r²SCAN run on C4 Ir1 Sc3 (#71) finished: shear modulus = 125 GPa, E = 310 GPa, negative ratio of transverse to axial strain = 0.24, ρ = 6.69 g/cm3, bulk modulus −V(∂P/∂V) = 196 GPa, universal anisotropy = 0.20
r2SCAN+U run on (NH4)2NaCrF6 (Fm-3m) finished: shear modulus = 18.6 GPa, E = 49.1 GPa, negative ratio of transverse to axial strain = 0.32, ρ = 2.46 g/cm3, bulk modulus −V(∂P/∂V) = 44.7 GPa, universal anisotropy = 0.01